Calculated properties

r2SCAN+rVV10 gives rhombohedral Be2GeO4 (R-3, rhombohedral) a lowest optical vibration at Γ of 125 cm⁻¹ and a highest vibration at Γ, with the longitudinal shift of 1014 cm⁻¹.

DFT (r2SCAN) gives RhAs3 (Im-3) a calculated band gap of 0.0 eV.

r2SCAN+rVV10 predicts that alpha-gallium germanium telluride has a density-of-states mass of the electrons of 0.54 mₑ, an electron mass in the lightest direction of 0.20 mₑ, an electron mass in the heaviest direction of 0.24 mₑ, an electrons' distance to the next band at their edge of 0.63 eV, a density-of-states mass of the holes of 0.36 mₑ and a hole mass in the lightest direction of 0.09 mₑ.

r2SCAN+rVV10 gives orthorhombic La2SnSe4 (I212121, orthorhombic) (remark: without LO-TO splitting) a highest zone-center phonon frequency of 174 cm-1.

DFT (r2SCAN) predicts that rhombohedral Nb3Co3Ni17P6 (R3m, rhombohedral) has a volume of 11 Å³/atom.

DD-r2SCANH with spin-orbit coupling predicts that Zn2InSbO6 (R3) has an excess of the least direct gap over the band gap by DD-r2SCANH of 0.00 eV.

DFT (r2SCAN) gives Hf3Zr3NiTe2 (P-62m) a density of 9.95 g/cm³, an energy above competing phases of -35 meV/atom, a cohesive energy of 5.67 eV/atom and a states at Fermi level of 0.44 per eV per atom.

DFT-PBEsol gives orthorhombic Ba4NiAu (Pmc21, orthorhombic) (wavelength: 633, thickness: 10) a yellowness b* of 0.00, a chroma C* of 1, a share of sunlight that a flat surface absorbs of 42 %, a transmittance of daylight through a film 10 nm thick of 37 %, a width of the hyperbolic range of photon energy of 0.00 eV and a contrast of the reflectance between polarisations at 633 nm of 14 points.

Boltzmann equation in PET-MAD, on a structure that the potential relaxed and DFT didn't gives dolomite-type SrSn(BO3)2 (R-3) (temperature: 300) a mean lattice thermal conductivity at 300 K by the Boltzmann equation in a learned potential of 5.76 W/(m K), a lattice thermal conductivity in its best direction at 300 K by the Boltzmann equation in a learned potential of 6.24 W/(m K), a lattice thermal conductivity in its worst direction at 300 K by the Boltzmann equation in a learned potential of 4.82 W/(m K), a ratio of the best direction's lattice thermal conductivity to the worst's at 300 K by the Boltzmann equation in a learned potential of 1.29, a mean lattice thermal conductivity with one isotope of each element at 300 K by the Boltzmann equation in a learned potential of 5.84 W/(m K) and a mean width of the phonons, as a share of their frequency, at 300 K by the Boltzmann equation in a learned potential of 1.8 %.

r2SCAN+rVV10 gives tetragonal Cs2BaCl4 (I-42d, tetragonal) a formation energy of -2.6 eV/atom.

r2SCAN+rVV10 predicts that triclinic ReSi2O3(PO4)3 (P-1, triclinic) has a density of 3.48 g/cm³, an energy above competing phases of 4 meV/atom and a cohesive energy of 5.78 eV/atom.

DFT (r2SCAN) predicts that cubic sodium bismuthate (NaBiO3) (Pm-3m, cubic) has a calculated band gap of 0.0 eV. As measured, NaBiO3 (R-3) has a band gap of 2.62 eV.

r2SCAN, for the best-conducting or the mean polarisation gives KBa2Au3 (P-3m1) an energy of the lowest plasmon for the best-conducting or the mean polarisation of 9.27 eV.

linear response in PBEsol, with spin-orbit coupling gives cubic thorium monotelluride (ThTe) (Pm-3m, cubic) an electron-phonon coupling λ, with spin-orbit coupling of 0.11.

DFT (r2SCAN) predicts that tetragonal LaPuZn2 (P4/mmm, tetragonal) has a largest atomic moment of 5.20 μB, a magnetisation of 0.00 T, a size of the spin polarisation at Fermi level of 0.0 % and a lead of parallel spins over the best other order of -14.2 meV per magnetic atom.

Boltzmann equation in r2SCAN, with Ga's mass set to 27 predicts that rhombohedral lanthanum gallate (temperature: 300, grain: 20, mass of: Ga, mass: 27.0) has a share of the lattice thermal conductivity that is tunnelling between modes at 300 K by the Boltzmann equation in r2SCAN, with one element's mass changed of 15 %, a share of the heat-carrying phonons' scattering that is by four-phonon collisions at 300 K by the Boltzmann equation in r2SCAN, with one element's mass changed of 16 %, a free path beyond which half of the heat is carried at 300 K by the Boltzmann equation in r2SCAN, with one element's mass changed of 2.3 nm and a mean lattice thermal conductivity in grains of 20 nm at 300 K by the Boltzmann equation in r2SCAN, with one element's mass changed of 3.54 W/(m K).

r2SCAN, fully quasi-harmonic predicts that tetragonal lanthanum dicarbide (I4/mmm, tetragonal) has a mean linear thermal expansion at 300 K in the full quasi-harmonic approximation by r2SCAN of 10.2 10⁻⁶/K.

DFT (r2SCAN) gives cubic Cr3TiN4 (Pm-3m, cubic) a shear modulus of 193.5 GPa and a Young's modulus of 469 GPa.

HSE06, on the structure from r2SCAN, of the electrons alone, at long wavelengths predicts that rhombohedral silver thiocyanate (AgSCN) (R3m, rhombohedral) has a birefringence in HSE06 of 0.256 and a refractive index in HSE06 of 1.778.

r2SCAN+rVV10 predicts that BaHgSe2 (Pnma) has a formation energy of -1.3 eV/atom.

DFT (r2SCAN) predicts that Li7SbS6 (R3) has a calculated band gap of 1.2 eV.

DFT (r2SCAN) predicts that Nb2Pd2Ga (I4/mmm) has a volume of 16 Å³/atom.

r2SCAN+rVV10 predicts that LiSm3SiS7 (P63) (remark: without LO-TO splitting) has a highest zone-center phonon frequency of 566 cm-1.

rev-vdW-DF2 gives rhombohedral PbThI6 (R3, rhombohedral) a net magnetic moment of 0.0 μB/atom.